DFT results

When Al$_{2}$GaN$_{5}$Sc$_{2}$ [F222] is calculated with PET-MAD-S 1.6 (machine-learned potential), the volume is 12.1 Å³ per atom.
When a substitutional Si impurity at the Li site (site 3 of 3) in Li$_{7}$O$_{6}$Ta [R3] (dopant: Si, 3.57%) is calculated with r2SCAN (remark: doubtful: two programs disagree under PBEsol), the largest spin moment on one atom is 0.360 μB.
We ran r²SCAN+SOC on a substitutional Be impurity at the Sn site in RuSn$_{2}$ [I4/mcm] (1/16 substitution) and found that its density of states within about 0.4 eV of the Fermi level is 0.598 states/eV per atom.
When a substitutional Zr impurity at the Ti site (next to 6 V) in Ti$_{5}$V$_{7}$ [P-3m1] (1/15 substitution) is calculated with HSE06, the density of states within about 0.4 eV of the Fermi level is 1.288 states/eV per atom.
We ran r2SCAN on GeRh$_{6}$Sn$_{2}$Ti$_{3}$ [Immm] and found that its bulk modulus is 204 GPa.
We ran HSEsol on the neutral La vacancy in FeLa$_{2}$O$_{6}$Sc [P-1] (30-site supercell) (remark: not the ground state; doubtful) and found that its calculated widest gap near the Fermi level is 1.402 eV.
When the (100) surface of Zr2AuAl2 [P4/mbm] (19.7 Å film) is calculated with HSE06 (remark: doubtful: it includes the strain energy of another functional's geometry), the surface energy is 1.98 J/m².
When As$_{3}$In$_{5}$NSb [Cm] is calculated with r2SCAN, the density of states within about 0.4 eV of the Fermi level is 0.068 states/eV per atom.
When a substitutional Ta impurity at the Nb site in Hf$_{2}$N$_{4}$NbZr [Pmm2] (1/4 substitution) is calculated with HSE06, the density of states within about 0.4 eV of the Fermi level is 0.270 states/eV per atom.
We ran PET-OMAD-S (machine-learned potential) on a substitutional Ge impurity at the Sb site in HgPSb [P3m1] (1/9 substitution) and found that its substitution energy is -0.03 eV.
When a (1 0 1)-oriented surface of CaCu$_{2}$La$_{2}$O$_{6}$ [I4/mmm] (film thickness 7.4 Å) is calculated with HSE06 (remark: doubtful: it includes the strain energy of another functional's geometry), the surface energy is 0.92 J/m².
When S$_{3}$Zr$_{2}$ [C2/m] is calculated with HSE06 (remark: doubtful: it includes the strain energy of another functional's geometry), the formation energy is -1.81 eV per atom.
When a substitutional Ga impurity at the In site (next to 2 N and 2 P) in In$_{3}$NP$_{2}$ [I-4m2] (1/15 substitution) is calculated with HSE06, the substitution energy is -0.35 eV.
We ran HSE06 on the (110) surface of Bi3Te2Se2 [C2/m] (4.2 Å film) and found that its work function is 4.63 eV.
We ran r²SCAN+D3(BJ) on OSSb$_{2}$Te [C2/m] and found that its mean distance from Te to its 3 nearest neighbours is 2.954 Å.
We ran HSE06 on Sc2SiS [R-3m] and found that its calculated band gap is 0.00 eV.
We ran HISS+SOC on a (11-20)-oriented surface of AsCsZn [P-6m2] (film thickness 6.3 Å) and found that its calculated band gap is 1.84 eV.
When N$_{2}$Y$_{3}$ [R-3m] is calculated with PBEsol, the density of states within about 0.2 eV of the Fermi level is 0.650 states/eV per atom.
We ran HSE06 on a (0 1 0)-oriented surface of Mo$_{3}$Si$_{4}$Zr$_{2}$ [P2$_{1}$/c] (film thickness 13.4 Å) and found that its work function is 3.62 eV.
When In substituting for Ga (4-fold site) in Ba2CuGa3Ge4 [C222] (1 in 9) is calculated with SevenNet-0 (machine-learned potential), the substitution energy is 0.21 eV.
We ran HSE06 on BeCd$_{2}$SeTe$_{2}$ [I-4m2] and found that its calculated smallest direct gap is 1.791 eV and its hole mass (harmonic mean over directions) is 0.281 m_e.
We ran r2SCAN on Pd substituting for Pt in Ir2Pt [I4/mmm] (1 in 9) and found that its substitution energy is 0.11 eV.
When the (101) surface of CuInSn [P42/mmc] (7.3 Å film) is calculated with HSE06 (remark: doubtful: it includes the strain energy of another functional's geometry), the surface energy is 0.62 J/m².
When a substitutional F impurity at the O site (6-fold site) in lanthanum cuprate (La$_{2}$CuO$_{4}$) [Cmce] (1/16 substitution) is calculated with r2SCAN, the lattice constant a is 5.324 Å, the lattice constant b is 13.09 Å, the lattice constant c is 5.586 Å, the mean distance from the doped site to its 2 nearest neighbours is 2.009 Å and the change in volume per atom is 2.100 %.
When Hf substituting for Ca in CaAg2Sn [Pmmn] (1 in 8) is calculated with HSE06, the density of states within about 0.4 eV of the Fermi level is 0.229 states/eV per atom.
We ran optPBE-vdW on V7Cr [I4/mmm] and found that its density of states within about 0.4 eV of the Fermi level is 1.550 states/eV per atom.
We ran PBEsol on a (11-20)-oriented surface of Be$_{2}$HgTe$_{4}$Zn [P3m1] (film thickness 4.2 Å) and found that its ionization energy is 5.70 eV.
When CoFe$_{5}$ [P2/m] is calculated with r²SCAN+rVV10, the volume is 11.4 Å³ per atom.
When the neutral Pd vacancy in Ca$_{2}$NPdRh [P4/mmm] (40-site supercell) is calculated with r2SCAN, the largest shift of a host atom is 0.072 Å.
We ran SevenNet-l3i5 (machine-learned potential) on a (1 0 0)-oriented surface of Ag$_{4}$BaPd$_{2}$ [I4/mmm] (film thickness 10.5 Å) and found that its surface energy is 0.68 J/m².
We ran MACE-MPA-0 (machine-learned potential) on the neutral S vacancy in Cs$_{3}$PS$_{3}$ [R3m] (28-atom host supercell, chemical potentials taken from the elemental phases) and found that its formation energy is 2.03 eV.
We ran HSE06 on CsO$_{4}$Rb$_{3}$Rh [Cm] and found that its mean distance from Cs to its 4 nearest neighbours is 2.911 Å and its mean distance from Rb to its 4 nearest neighbours is 2.878 Å.